First-principles data

ωB97M-V//ωB97X-D3(BJ) gives gaseous IrH2F (name: fluorodihydridoiridium) an Ir 5d contribution to the orbital occupied by the extra electron at the optimized anion geometry of 66 %, an Ir 6s contribution to the orbital occupied by the extra electron at the optimized anion geometry of 29 % and an excess-electron orbital RMS radius (optimised anion) of 1.4 Å.
ωB97M-V//ωB97X-D3(BJ) gives gaseous IrI4 (name: iridium tetraiodide) (remark: a ground state's spin is unsure) an Ir 5d contribution to the orbital occupied by the extra electron at the optimized anion geometry of 60 %, an I 5p contribution to the orbital occupied by the extra electron at the optimized anion geometry of 39 % and an excess-electron orbital RMS radius (optimised anion) of 2.1 Å.